Calculated properties

According to r²SCAN+U, NaCuO2 [Cmcm] has a net magnetic moment μ of 0.00 μ_B/atom.
At the DFT-r2SCAN level, AgLiO [I4/mmm] shows a net magnetic moment μ of 0.00 μ_B/atom.
According to r²SCAN+rVV10, Ag5Te4 [I4/m] has a net magnetic moment μ of 0.00 μ_B/atom.
At the DFT-r2SCAN level, InNbO3 [Fd-3m] shows a net magnetic moment μ of 0.00 μ_B/atom.
At the DFT-r2SCAN level, beta-V3S shows a net magnetic moment μ of 0.00 μ_B/atom.
At the OFR2 level, A15 OsMo3 [Pm-3n] shows a net magnetic moment μ of 0.00 μ_B/atom.
At the r²SCAN+rVV10 level, AgCuCdSiTe4 [I-4] shows a net magnetic moment μ of 0.00 μ_B/atom.
According to r²SCAN+rVV10, wurtzite HgS [P63mc] has a net magnetic moment μ of 0.00 μ_B/atom.
According to r²SCAN+D4, C20H19O4NS [P1] has a net magnetic moment μ of 0.00 μ_B/atom.
At the DFT-r2SCAN level, Zn2GeS4 [I-42m] shows a net magnetic moment μ of 0.00 μ_B/atom.
At the DFT-r2SCAN level, AgMo6S8 [R-3] shows a net magnetic moment μ of 0.00 μ_B/atom.
At the r²SCAN+rVV10 level, Na8As2Se [C2/m] shows a net magnetic moment μ of 0.00 μ_B/atom.
At the r²SCAN+rVV10 level, Cu3AsTe4 [I-42m] shows a net magnetic moment μ of 0.00 μ_B/atom.
According to r²SCAN+rVV10, LiB6C [Amm2] has a net magnetic moment μ of 0.00 μ_B/atom.
According to DFT-r2SCAN, merwinite (tricalcium magnesium disilicate) has a net magnetic moment μ of 0.00 μ_B/atom.
According to DFT-r2SCAN, PtFe4 [R-3m] has a net magnetic moment μ of 2.43 μ_B/atom.
According to DFT-r2SCAN, HfTiC2 [I41/amd] has a net magnetic moment μ of 0.00 μ_B/atom.
At the r²SCAN+rVV10 level, Mg3BO5H2F [Pm] shows a net magnetic moment μ of 0.00 μ_B/atom.
According to DFT-r2SCAN, Pd3Si [Pm-3m] has a net magnetic moment μ of 0.00 μ_B/atom.
According to DFT-r2SCAN, Ca3Si8P14 [P21/c] has a net magnetic moment μ of 0.00 μ_B/atom.
According to r²SCAN+U, CrF4 (chromium tetrafluoride) [C2/c] has a net magnetic moment μ of 0.00 μ_B/atom.
At the r²SCAN+U level, Co3O2F4 [P2_1/c] shows a net magnetic moment μ of 0.00 μ_B/atom.
At the DFT-r2SCAN level, Ru2Mg3 [P4_132] shows a net magnetic moment μ of 0.00 μ_B/atom.
According to DFT-PBEsol, CrTiC2 [R-3m] has a net magnetic moment μ of 0.00 μ_B/atom.